Calculated properties

* gas-phase reaction CoCl2(SMe2) → CoCl2 + Me2S: PBE0-D3(BJ) Co-S distance to the leaving ligand in the reactant 2.370 Å, total Wiberg-Mayer bond order to the leaving ligand 0.36, relaxed force constant of the bond that breaks 81 N/m, Bader charge on the leaving ligand in the reactant 0.18 e, electronic dissociation energy to unrelaxed fragments 124 kJ/mol